First-principles data

Pd2Ga3 [P-3m1]; r²SCAN; total magnetic moment per atom: 0.0 μB per atom
CrVO5 [P4/n]; r2SCAN+U; total magnetic moment per atom: 0.0 μB per atom
CaRu2P2 [I4/mmm]; r²SCAN; total magnetic moment per atom: 0.0 μB per atom
Hg4OF6 [P42/nmc]; r²SCAN; total magnetic moment per atom: 0.0 μB per atom
rock-salt ZnS [Fm-3m]; r²SCAN; total magnetic moment per atom: 0.0 μB per atom
LiScS2 [R-3m]; r²SCAN; total magnetic moment per atom: 0.0 μB per atom
Ca2(PO4)Cl [Pbcm]; r²SCAN; total magnetic moment per atom: 0.0 μB per atom
Sr6IrPt2 [P-62m]; r²SCAN; total magnetic moment per atom: 0.0 μB per atom